Computed values

## hydroxylated α-cristobalite SiO2(101) (single silanols, 4.9 OH/nm²), reaction La-O-H* + SiH(NMe2)3 → La-O-SiH(NMe2)2* + HNMe2 (next cycle's ligand exchange; following O-H* + LaCp3 → O-La(C5H5)2* + CpH and then O-La(C5H5)2* + H2O → O-La(C5H5)(OH)* + CpH and then O-La(C5H5)(OH)* + H2O → O-La(OH)2* + CpH; the grafted La is bonded to two O and two OH of the surface), 1.63 nm² supercell
HSE06-D3(BJ)//r2SCAN+rVV10 results
remark: r2SCAN+rVV10 missed its lab check on barriers; a higher saddle may lie on the way; the reference surface relaxed to a lower form; the starting fragment isn't quite the equation's
ΔE‡ relative to the adsorbed reactants: 0.59 eV
transition-state energy relative to the separated reactants: -0.85 eV

## bare Ge(111), with adatoms and rest atoms (2×2), etch step PF3(g) → F (on 1 Ge) + PF2 (on 1 Ge) (PF3 breaking its P-F bond), 1.66 nm² surface cell
r2SCAN+rVV10 results
remark: not checked against measurements; a lower path may exist
reaction barrier measured from the adsorbed initial state: 1.02 eV
transition-state energy relative to the separated reactants: 0.70 eV
backward barrier: 0.89 eV
overall activation barrier ΔE‡ (largest uphill difference between any state and a subsequent one): 1.02 eV

## Si0.5Ge0.5(100)-2×1 with one H saturating the dangling bond of each dimer atom, etch step (*Si)Si(OH)3 + H2O(g) → *SiH + Si(OH)4(g) (H2O breaking the last Si-Si back bond; once the site has reacted with 2 H2O), 1.22 nm² cell, at the silicon atom that initially has bonds of 1.63, 1.64 and 1.64 Å to oxygen and 2.35 Å to silicon and loses the 2.35 Å bond
RPBE//r2SCAN+rVV10 results
remark: r2SCAN+rVV10 missed its lab check on barriers; one random arrangement of the alloy
reaction barrier measured from the adsorbed initial state: 1.36 eV
transition-state energy relative to the separated reactants: 1.17 eV

## amorphous phase of TiSi2O6, reaction Si-O + NH3 → Si-NH2 + H-O of one molecule with one Si-O bond, for the bond with the lowest-lying transition state identified
PBE0-D3(BJ) on r2SCAN+rVV10 geometries results
remark: barely checked against measurements; a learned potential made the glass; probably about 0.2 eV too low, to judge by coupled cluster on molecules; the search is unsure in glasses with a metal; includes the molecule's move from another atom, where it may react more easily
energy barrier relative to the most stable pre-reaction complex at the bond: 0.99 eV

## surface-fluorinated bixbyite In2O3(111) (F coverage: 3.4 atoms/nm²), ligand transfer F* + AlCl(CH3)2 → Cl* + AlF(CH3)2, which hands Cl to a top In atom (originally bonded to 3 O and 3 F), 1.78 nm² surface cell
r2SCAN+rVV10 results
remark: this method missed its lab check on barriers; a higher saddle may lie on the way; a lower path may exist; the reagent may bind far more strongly at the surface's O; the saddle may be that of another motion
reaction barrier with respect to the adsorbed reactant: 1.34 eV

## otherwise bare Si(001)-(2×1), reaction F* + H* → HF(g) (recombinative desorption) at the two atoms of one dimer (Si-F and Si-H), 2.36 nm² surface cell
r2SCAN+rVV10 results
remark: this method missed its lab check on barriers; a lower path may exist; no saddle was found
activation barrier: 3.11 eV

## clean InN(000-1)-(2×2) with In adatoms, reaction Ga(CH3)3(g) → Ga(CH3)2* + CH3* (dissociative adsorption; Ga(CH3)2 goes to the N rest atom and CH3 to the In adatom) at an adatom and the nearest rest atom (bare In and bare N), 1.30 nm² surface cell
r2SCAN+rVV10 results
remark: this method missed its lab check on barriers
activation energy with respect to the adsorbed reactant: 0.02 eV
transition-state energy relative to the separated reactants: -2.37 eV
reverse activation barrier Ea(rev): 0.91 eV

## β-phase Si3N4 (0001) surface functionalized with OH at 6.0 groups/nm² and NH at 6.0 groups/nm², etch step (*N)2(*NH)SiF + HF(g) + HF(g) → (*N)(*NH)SiF2 + *NH + HF(g) (HF breaking the Si-N back bond (to *N), with a second HF as the proton's relay), 1.50 nm² surface cell
r2SCAN+rVV10 results
remark: this method missed its lab check on barriers; the surface is metastable, as it has a lower form
reaction barrier measured from the adsorbed initial state: 1.20 eV